Calculated properties

- α-cristobalite SiO2(101) slab terminated with F at an areal density of 4.9 nm⁻², etch step (*O)SiF3 + HF(g) → *OH + SiF4(g) (HF breaking the last Si-O back bond; once the site has reacted with 2 HF), simulation box with 1.63 nm² in-plane area: HSE06-D3(BJ)//r2SCAN+rVV10 with a ωB97M-V cluster correction (remark: not checked against measurements) energy change on adsorption of the intact reactant (negative if bound) -0.35 eV, E_rxn (non-interacting products minus non-interacting reactants) -0.04 eV, reaction energy from separated reactants to adsorbed products -0.44 eV, energy required to desorb the volatile reaction product 0.40 eV
- adsorbate-free m-WO3(001), etch step CH3Cl(g) → CH3 (on 1 O) + Cl (on 1 W) (CH3Cl breaking its C-Cl bond), periodic surface cell, 1.08 nm² in area: ωB97M-V//r2SCAN+rVV10 (remark: not checked against measurements) energy of adsorption before the reaction step (negative if bound) -0.70 eV, ΔE from the separated reactants to the product -0.20 eV
- otherwise H-passivated Si(001)-2×1 surface, reaction SiH3CH3(g) → SiH2CH3* + H* (dissociative adsorption; SiH2CH3 goes to the Ge atom and H to the Si atom) at the two atoms of one dimer (bare Si and bare Ge), slab model with a 2.36 nm² lateral cell: RPBE//r2SCAN+rVV10 (remark: not checked against measurements) energy of adsorption before reaction, with negative values for bound states -0.01 eV, ΔE_rxn from the separated reactants to the product -1.39 eV
- amorphous InGaZnO4 with 6.9 OH per nm², reaction O-In(acac)2* + H2O → O-In(OH)(acac)* + Hacac (co-reactant's ligand exchange; following O-H* + In(acac)3 → O-In(acac)2* + Hacac; the grafted In is bonded to two O of the surface), 1.16 nm² cell: HSE06-D3(BJ)//r2SCAN+rVV10 (remark: not checked against measurements; one patch of a glass that a learned potential made) energy of adsorption before reaction, with negative values for bound states -0.94 eV, reaction energy with both reactants and products at infinite separation 1.25 eV, reaction energy ΔE, separated reactants → separated products, at the most favorable site found 0.92 eV, reaction energy from separated reactants to adsorbed products, before desorption 0.06 eV, energy cost of desorbing the gaseous product from the surface 1.19 eV
- β-phase Si3N4(0001) with mixed surface termination, 6.0 NH2 plus 6.0 NH per nm², etch step (*N)SiF3 + NH3(g) → *NH + SiF3(NH2)(g) (NH3 breaking the last Si-N back bond; once the site has reacted with 2 HF), periodic surface cell, 1.50 nm² in area: r2SCAN+rVV10 (remark: not checked against measurements) energy of adsorption before the reaction step (negative if bound) -0.59 eV, energy of the separated products relative to the separated reactants 0.20 eV, ΔE_rxn (separated reactants → separated products, most favourable site found) 0.07 eV
- otherwise H-passivated Ge(001)-2×1 surface, reaction AsH2C(CH3)3(g) → AsHC(CH3)3* + H* (dissociative adsorption) at the two atoms of one dimer (bare Ge and bare Ge), slab model with a 2.56 nm² lateral cell: rev-vdW-DF2//r2SCAN+rVV10 (remark: not checked against measurements) energy of adsorption before reaction, with negative values for bound states -1.00 eV, ΔE_rxn from the separated reactants to the product -1.68 eV
- amorphous Si2N2O surface with 1.7 NH2/nm², 3.4 OH/nm² and 3.4 NH/nm², etch step (*NH)2(*O)Si(OH) + HF(g) → (*NH)2SiF(OH) + *OH (HF breaking the Si-O back bond, with a neighbouring group of the surface as the proton's relay), site: Si, initial bonds: O 1.62 Å, O 1.66 Å, N 1.70 Å, N 1.73 Å, bond broken: 1.66 Å, cell area: 1.18 nm²: r2SCAN+rVV10 (remark: not checked against measurements; one patch of a glass that a learned potential made; one site of one small amorphous model; the surface is metastable, as it has a lower form) energy change on adsorption of the intact reactant (negative if bound) -0.52 eV, reaction energy from separated reactants to product at the most favorable site found -0.85 eV
- Si(111) with one H on each top Si atom, etch step (*Si)2SiF2 + HF(g) → (*Si)SiF3 + *SiH (HF breaking the Si-Si back bond; once the site has reacted with 1 HF), periodic surface cell, 1.15 nm² in area: ωB97M-V//r2SCAN+rVV10 with a CCSD(T) cluster correction (remark: not checked against measurements) energy of adsorption before the reaction step (negative if bound) -0.24 eV, ΔE from the separated reactants to the product -1.27 eV
- H-covered (11-20) face of 4H-SiC, reaction SiH2(g) + H* → SiH3* (insertion in a surface bond) at a surface Si atom, slab model with a 1.07 nm² lateral cell: rev-vdW-DF2//r2SCAN+rVV10 (remark: not checked against measurements; a structure isn't fully relaxed) energy of adsorption before reaction, with negative values for bound states -0.95 eV, ΔE_rxn from the separated reactants to the product -2.42 eV
- (100) facet of HfF4, ligand transfer F* + SiHCl(CH3)2 → Cl* + SiHF(CH3)2, which hands Cl to a top Hf atom (originally bonded to 6 F), periodic surface cell, 1.52 nm² in area: HSE06-D3(BJ)//r2SCAN+rVV10 (remark: not checked against measurements) energy of adsorption before the reaction step (negative if bound) -0.95 eV, energy of the separated products relative to the separated reactants -0.15 eV, reaction energy from the separated reactants to the adsorbed products, before desorption -0.99 eV, desorption energy of the gaseous reaction product 0.84 eV
- clean GaAs(110), reaction Mg(C5H5)2(g) → MgC5H5* + C5H5* (dissociative adsorption; MgC5H5 goes to the Ga atom and C5H5 to the As atom) at two top atoms that surface each other across a trough (bare Ga and bare As), 1.35 nm² cell: rev-vdW-DF2//r2SCAN+rVV10 (remark: not checked against measurements) energy of adsorption before reaction, with negative values for bound states -0.75 eV, ΔE_rxn from the separated reactants to the product 0.81 eV
- GaN (10-10) (clean surface, in-plane strain +3.0%), reaction Ga(CH3)3(g) → Ga(CH3)2* + CH3* (dissociative adsorption; Ga(CH3)2 goes to the N atom and CH3 to the Ga atom) at two bonded surface atoms (bare Ga and bare N), slab model with a 1.40 nm² lateral cell: rev-vdW-DF2//r2SCAN+rVV10 (remark: not checked against measurements) energy of adsorption before reaction, with negative values for bound states -1.27 eV, ΔE_rxn from the separated reactants to the product -2.20 eV
- hydroxylated rutile SnO2(110), with 4.7 terminal OH and 4.7 bridging OH per nm², reaction OH* + CF3COOH → O2CCF3* + H2O (surface group's replacement), 1.29 nm² cell: ωB97M-V//r2SCAN+rVV10 (remark: not checked against measurements; sensitive to the slab's thickness) energy of adsorption before reaction, with negative values for bound states -0.82 eV, reaction energy with both reactants and products at infinite separation -0.19 eV, reaction energy ΔE, separated reactants → separated products, at the most favorable site found -0.43 eV, reaction energy from separated reactants to adsorbed products, before desorption -0.83 eV, energy cost of desorbing the gaseous product from the surface 0.65 eV
- H-covered (000-1) surface of In0.25Ga0.75N, reaction Mg(C5H5)2(g) + H* → MgC5H5* + C5H6(g) (exchange with a surface group; the molecule's C atom bonds to the surface group's H atom, and the rest of the molecule stays on the surface) at a surface N atom, H coverage of 3/4 monolayer, surface supercell of 1.11 nm²: ωB97M-V//r2SCAN+rVV10 (remark: not checked against measurements; one random arrangement of the alloy) energy of adsorption before reaction, with negative values for bound states -1.30 eV, reaction energy with both reactants and products at infinite separation 0.05 eV, reaction energy from separated reactants to adsorbed products, before desorption -0.47 eV, energy cost of desorbing the gaseous product from the surface 0.52 eV
- H:In0.5Ga0.5P(001)-2×2, reaction CH3(g) + H* → CH4(g) (abstraction by a radical) at a surface P atom, dimers with one H each, 1.28 nm² simulation cell: rev-vdW-DF2//r2SCAN+rVV10 (remark: not checked against measurements; one random arrangement of the alloy) energy of adsorption before reaction, with negative values for bound states -0.13 eV, reaction energy with both reactants and products at infinite separation -1.52 eV, reaction energy from separated reactants to adsorbed products, before desorption -1.66 eV, energy cost of desorbing the gaseous product from the surface 0.14 eV
- HfO2(-111) (monoclinic, fluorinated surface, 18.3 F/nm²), ligand transfer F* + Sn(acac)2 → acac* + SnF(acac), which hands acac to a top Hf atom (originally bonded to 5 F and 3 O), periodic surface cell, 1.31 nm² in area: RPBE//r2SCAN+rVV10 (remark: not checked against measurements; the starting site has a lower form; the surface is metastable, as it has a lower form) energy of adsorption before the reaction step (negative if bound) 0.50 eV, energy of the separated products relative to the separated reactants 0.23 eV, reaction energy from the separated reactants to the adsorbed products, before desorption -0.82 eV, desorption energy of the gaseous reaction product 1.05 eV